Simulation summary

Crystal  Case  Method  Remark  Log10 of the reaction probability per collision from the gas (300 °C, if the layer doesn't block it)
reaction Ru(cymene)(chd)* → Ru(chd)* + cymene* on Ru(0001) precovered with 5.0 H per nm²  1.59 nm² cell, chd: 1,3-cyclohexadiene, cymene: p-cymene  harmonic transition-state theory on r2SCAN+rVV10//rev-vdW-DF2  the same calculation in rev-vdW-DF2 missed its lab check on clean surfaces' barriers; the search may have missed a lower arrangement of the layer; any barrier to entering the layer is left out; DFT didn't follow the whole path; may be too fast, as any rise to the separated fragments isn't counted  0.0
SiH4(ads) → SiH3(ads) + H(ads) on Mo(321) at a F precoverage of 10.8 nm⁻²  1.11 nm² cell  harmonic transition-state theory on RPBE//rev-vdW-DF2  the saddle has no imaginary mode on a rigid slab; the layer rearranges into a higher form than its reference, and a lower one may exist  -6.0
reaction Rh(MeCp)(chd)* → Rh(cyclo[C(CH2)CHCHCHCH])(chd)* + H* on Rh(111) precovered with 5.7 NH per nm²  1.57 nm² cell, chd: 1,3-cyclohexadiene  harmonic transition-state theory on r2SCAN+rVV10//rev-vdW-DF2  the same calculation in rev-vdW-DF2 missed its lab check on clean surfaces' barriers; the barrier may be far too high, as the path may not begin at the reactant's lowest pose; any barrier to entering the layer is left out; the slab's lower magnetic state isn't used; may be too fast, as any rise to the separated fragments isn't counted  -2.1
dissociation of adsorbed Ir(CH2CHCH2)(CO)3 into adsorbed Ir(CH2CCH2)(CO)3 and H on CH2CHCH2-precovered Ir(211) (2.2 CH2CHCH2 per nm²)  1.82 nm² cell  harmonic transition-state theory on rev-vdW-DF2  this method missed its lab check on clean surfaces' barriers; may be too fast, as any rise to the separated fragments isn't counted  0.0